## Se4SiSr2 in Ama2
DFT-r2SCAN results
powder d_eff: 10.4 pm/V
maximum SHG coefficient d for parallel pump and harmonic polarizations: 15.6 pm/V
Miller's delta: 0.152 pm/V

## cadmium hydroxychloride in P63mc
DFT-r2SCAN results
powder d_eff: 1.52 pm/V
maximum SHG coefficient d for parallel pump and harmonic polarizations: 3.66 pm/V
Miller's delta: 0.111 pm/V

## HfO7Si2Sr in C2
DFT-r2SCAN results
powder d_eff: 1.00 pm/V
maximum SHG coefficient d for parallel pump and harmonic polarizations: 1.36 pm/V
Miller's delta: 0.104 pm/V

## ordered Ba0.5Ca0.5TiN2 in P4mm
DFT-r2SCAN results
powder d_eff: 18.0 pm/V
maximum SHG coefficient d for parallel pump and harmonic polarizations: 22.9 pm/V
Miller's delta: 0.062 pm/V

## La2AgInS5 in Cmc21
DFT-r2SCAN results
powder d_eff: 5.55 pm/V
maximum SHG coefficient d for parallel pump and harmonic polarizations: 9.59 pm/V
Miller's delta: 0.020 pm/V

## ordered ZnTe0.5Se0.5 in I-42d
DFT-r2SCAN results
powder d_eff: 29.9 pm/V
maximum SHG coefficient d for parallel pump and harmonic polarizations: 40.9 pm/V
Miller's delta: 0.126 pm/V

## Mo2O7Zn in P21
DFT-r2SCAN results
powder d_eff: 1.13 pm/V
maximum SHG coefficient d for parallel pump and harmonic polarizations: 2.34 pm/V
Miller's delta: 0.118 pm/V

## tetragonal silicon disulfide
DFT-r2SCAN results
powder d_eff: 9.47 pm/V
maximum SHG coefficient d for parallel pump and harmonic polarizations: 12.9 pm/V
Miller's delta: 0.166 pm/V